Calculated properties

## rhombohedral As1 Ca2 I1 in R-3m, rhombohedral
r2SCAN+rVV10 results
root-mean-square displacement of Ca along one axis at 298 K: 0.108 Å
root-mean-square displacement of As along one axis at 298 K: 0.100 Å
root-mean-square displacement of I along one axis at 298 K: 0.124 Å

## T′-neodymium copper oxide in I4/mmm, tetragonal
r2SCAN results
root-mean-square displacement of Nd along one axis at 298 K: 0.068 Å
root-mean-square displacement of Cu along one axis at 298 K: 0.068 Å
root-mean-square displacement of O along one axis at 298 K: 0.084 Å

## tetragonal hafnium germanate in I41/amd, tetragonal
r2SCAN results
root-mean-square displacement of Hf along one axis at 298 K: 0.053 Å
root-mean-square displacement of Ge along one axis at 298 K: 0.055 Å
root-mean-square displacement of O along one axis at 298 K: 0.079 Å

## tetragonal ordered Cs0.25K0.25Na0.5Li3SiO4 in I4/m, tetragonal
r2SCAN results
root-mean-square displacement of Cs along one axis at 298 K: 0.114 Å
root-mean-square displacement of K along one axis at 298 K: 0.105 Å
root-mean-square displacement of Na along one axis at 298 K: 0.115 Å
root-mean-square displacement of Li along one axis at 298 K: 0.139 Å
root-mean-square displacement of Si along one axis at 298 K: 0.072 Å
root-mean-square displacement of O along one axis at 298 K: 0.101 Å